* orthorhombic TaRuIrCo [Pmmm], ε_[100] = +1.6%, uniaxial: DFT (r2SCAN) average DOS within approximately ±0.2 eV of the Fermi level 0.781 states/eV per atom, mean magnitude of the group velocity on the Fermi surface 4.120 10⁵ m/s, ΔE vs. the undeformed cell 2.483 meV atom⁻¹, uniaxial normal stress (compression negative) 3.818 GPa
* ScTaPb2Ge2 [C2], +4.5% biaxial strain in the (100) plane: MS2 average DOS within approximately ±0.2 eV of the Fermi level 0.476 states/eV per atom
* B2 TiRu [Pm-3m]: AM05 average DOS within approximately ±0.2 eV of the Fermi level 0.269 states/eV per atom, mean magnitude of the group velocity on the Fermi surface 6.332 10⁵ m/s, Drude ħω_p (rms average over x, y and z) 4.688 eV, ⟨ρλ⟩ (orientational average) 15.74 10⁻¹⁶ Ω m²
* orthorhombic MnCoPdNi [Pmm2], (010) biaxial strain, ε = +2%: DFT-LDA average DOS within approximately ±0.2 eV of the Fermi level 1.119 states/eV per atom, mean magnitude of the group velocity on the Fermi surface 2.084 10⁵ m/s, spin polarization around the Fermi energy -29.11 %, largest atomic spin magnetic moment 3.114 Bohr magnetons
* cubic VCl [Fm-3m]: AM05 (remark: not the ground state) average DOS within approximately ±0.2 eV of the Fermi level 1.377 states/eV per atom, mean magnitude of the group velocity on the Fermi surface 2.881 10⁵ m/s, spin polarization around the Fermi energy 75.18 %, second-order elastic constant C11 94.00 GPa, second-order elastic constant C12 6.07 GPa, second-order elastic constant C44 -20.79 GPa
* hexagonal Ta2NbN3 [P-62m]: WC average DOS within approximately ±0.2 eV of the Fermi level 0.127 states/eV per atom
* orthorhombic Ag4In2SnSb [Pmm2], pressure: 6 GPa: DFT (PBE) average DOS within approximately ±0.2 eV of the Fermi level 0.382 states/eV per atom
* tetragonal cobalt digermanide [I4/mmm]: RPBE average DOS within approximately ±0.2 eV of the Fermi level 0.641 states/eV per atom, mean magnitude of the group velocity on the Fermi surface 4.606 10⁵ m/s, energy relative to the Cmce phase 316.4 meV atom⁻¹
* AuCu3-type ScIn3 [Pm-3m], -1.5% biaxial strain in the (111) plane: DFT (PBE) average DOS within approximately ±0.2 eV of the Fermi level 0.510 states/eV per atom
* rhombohedral CSi3 [R3m], (0001)-plane biaxial strain: +2.4%, cell clamped out of plane: optB86b-vdW average DOS within approximately ±0.2 eV of the Fermi level 0.164 states/eV per atom, mean magnitude of the group velocity on the Fermi surface 5.270 10⁵ m/s
* orthorhombic Ge2ZrNbO6 [Pmm2]: DFT-LDA average DOS within approximately ±0.2 eV of the Fermi level 0.218 states/eV per atom
* hexagonal Cr6BSnSi [P-6]: WC average DOS within approximately ±0.2 eV of the Fermi level 0.884 states/eV per atom
* SmO [Fm-3m]: DFT (r2SCAN) average DOS within approximately ±0.2 eV of the Fermi level 1.140 states/eV per atom, mean magnitude of the group velocity on the Fermi surface 1.376 10⁵ m/s, spin polarization around the Fermi energy 86.04 %, largest atomic spin magnetic moment 5.409 Bohr magnetons
* rocksalt hafnium nitride: RPBE+SOC average DOS within approximately ±0.2 eV of the Fermi level 0.317 states/eV per atom, mean magnitude of the group velocity on the Fermi surface 10.28 10⁵ m/s, G_VRH 145.7 GPa, Young's modulus E in the Hill approximation 366.3 GPa, second-order elastic constant C11 540.5 GPa, second-order elastic constant C12 106.8 GPa; vs experiment: shear modulus = 202 GPa (cubic), Young's modulus = 464 GPa (NaCl type), C11 = 679 GPa (rock salt), C12 = 119 GPa (rock salt)
* PdAuSn8 [C222]: DFT (PBEsol) average DOS within approximately ±0.2 eV of the Fermi level 0.385 states/eV per atom, G_VRH 20.87 GPa, Young's modulus E in the Hill approximation 55.95 GPa, Poisson's ratio (Voigt–Reuss–Hill average) 0.340, longitudinal sound velocity vl (polycrystalline) 3.258 km s⁻¹, polycrystalline transverse sound velocity 1.603 km s⁻¹
* δ′-LiAl3, +4.5% shear deformation between [001] and [110]: DFT (PBE) average DOS within approximately ±0.2 eV of the Fermi level 0.321 states/eV per atom, mean magnitude of the group velocity on the Fermi surface 11.64 10⁵ m/s, ΔE vs. the undeformed cell 4.071 meV atom⁻¹, shear stress τ 1.933 GPa
* antiperovskite Sc3InN, (001) biaxial strain, ε = +0.5%: DFT (PBEsol) average DOS within approximately ±0.2 eV of the Fermi level 0.467 states/eV per atom, ΔE vs. the undeformed cell 0.636 meV atom⁻¹, average in-plane normal stress (+ tensile, − compressive) 1.283 GPa
* B82 Ni2In: DFT (PBE) (remark: doubtful) average DOS within approximately ±0.2 eV of the Fermi level 0.659 states/eV per atom
* NbW2S6, nanosheet, uniaxially strained by -1.2% along a shortest lattice vector: DFT-LDA average DOS within approximately ±0.2 eV of the Fermi level 0.383 states/eV per atom, ΔE vs. the undeformed cell 2.071 meV atom⁻¹, uniaxial stress (tension positive) -1.676 N/m
* iron selenide, nanosheet: PW91 (remark: doubtful) average DOS within approximately ±0.2 eV of the Fermi level 0.696 states/eV per atom
* Fe3Ag3Se4 [Cm]: DFT (PBEsol) average DOS within approximately ±0.2 eV of the Fermi level 1.001 states/eV per atom, spin polarization around the Fermi energy -45.01 %, largest atomic spin magnetic moment 2.813 Bohr magnetons
* orthorhombic TiTaNbRu3 [Amm2]: DFT (PBE) average DOS within approximately ±0.2 eV of the Fermi level 0.780 states/eV per atom
* hexagonal ScP2 [P6/mmm]: DFT (r2SCAN) average DOS within approximately ±0.2 eV of the Fermi level 0.439 states/eV per atom, mean magnitude of the group velocity on the Fermi surface 8.866 10⁵ m/s
* rhombohedral ZnTiH6 [R-3m], pressure: 20 GPa: DFT (PBEsol) average DOS within approximately ±0.2 eV of the Fermi level 0.181 states/eV per atom
* orthorhombic Pt2GeNi [Pmn21], keeping the Pt2GeSi lattice: WC average DOS within approximately ±0.2 eV of the Fermi level 0.874 states/eV per atom
* orthorhombic W3Re [Immm]: DFT (PBEsol) average DOS within approximately ±0.2 eV of the Fermi level 0.637 states/eV per atom, mean magnitude of the group velocity on the Fermi surface 6.250 10⁵ m/s
* rhombohedral CdCrTe2 [R3m]: revPBE average DOS within approximately ±0.2 eV of the Fermi level 0.500 states/eV per atom, mean magnitude of the group velocity on the Fermi surface 3.553 10⁵ m/s, spin polarization around the Fermi energy 100 %, largest atomic spin magnetic moment 3.413 Bohr magnetons
* trigonal Cu2MgSiO4 [P-3m1], pressure: 3 GPa: DFT-LDA (remark: doubtful) average DOS within approximately ±0.2 eV of the Fermi level 0.288 states/eV per atom
* rhombohedral ordered Li3Cd0.5Zn0.5 [R-3m], (0001) biaxial strain, ε = -2.4%: DFT (PBEsol) average DOS within approximately ±0.2 eV of the Fermi level 0.427 states/eV per atom, ΔE vs. the undeformed cell 3.973 meV atom⁻¹, average in-plane normal stress (+ tensile, − compressive) -1.463 GPa
* tetragonal La2MnAlO6 [P4/mmm]: DFT (PBEsol) (remark: doubtful) average DOS within approximately ±0.2 eV of the Fermi level 0.199 states/eV per atom, spin polarization around the Fermi energy -44.58 %, largest atomic spin magnetic moment 3.129 Bohr magnetons
* orthorhombic HfNbTi2Si4 [Pmmm]: DFT (PBE) average DOS within approximately ±0.2 eV of the Fermi level 0.557 states/eV per atom
* trigonal CrMnBi2 [P-3m1]: r²SCAN+rVV10 average DOS within approximately ±0.2 eV of the Fermi level 0.326 states/eV per atom, mean magnitude of the group velocity on the Fermi surface 7.137 10⁵ m/s, spin polarization around the Fermi energy 60.17 %, largest atomic spin magnetic moment 3.980 Bohr magnetons